{"formula": "NbWO5", "sg": "Amm2, orthorhombic", "xc": "SevenNet-l3i5 (machine-learned potential)", "mean atomic volume [Å3/atom]": 14.4}
{"formula": "Pb2TiSnO6", "sg": "P4/mmm, tetragonal", "xc": "DFT (PBE)", "mean atomic volume [Å3/atom]": 13.3}
{"formula": "TaReS4", "sg": "P-6m2, hexagonal", "xc": "PBE+D3(BJ)", "mean atomic volume [Å3/atom]": 17.9}
{"formula": "Zn3STe2", "sg": "C222", "case": "+2.4% biaxial strain in the (001) plane", "xc": "Stillinger-Weber (force field)", "mean atomic volume [Å3/atom]": 25.9}
{"formula": "KCr3As5O19", "sg": "Cm", "xc": "PBE+U", "mean atomic volume [Å3/atom]": 15.3}
{"formula": "CoPdNi2Si8", "sg": "Cm, monoclinic", "case": "P = 6 GPa", "xc": "PET-OMat-S (machine-learned potential)", "mean atomic volume [Å3/atom]": 13.3}
{"formula": "ZrNbCN", "sg": "R3m", "xc": "PET-MAD-S 1.6 (machine-learned potential)", "mean atomic volume [Å3/atom]": 11.8}
{"formula": "Hg3SSeTe", "sg": "P3m1, trigonal", "xc": "SevenNet-0 (machine-learned potential)", "mean atomic volume [Å3/atom]": 31.5}
{"formula": "BiAlO3", "sg": "R3m, rhombohedral", "case": "P = 2.5 GPa", "xc": "DFT (PBEsol)", "mean atomic volume [Å3/atom]": 10.9}
{"formula": "ZrSi3O8", "sg": "P2/m, monoclinic", "xc": "DFT (PBE)", "mean atomic volume [Å3/atom]": 9.3}
{"formula": "InGaAsSb", "sg": "Ima2, orthorhombic", "xc": "r2SCAN meta-GGA", "mean atomic volume [Å3/atom]": 28.7}
{"formula": "In6GaAs7", "sg": "R3m, rhombohedral", "case": "+1% (0001) biaxial strain", "xc": "DFT-LDA", "mean atomic volume [Å3/atom]": 27.3}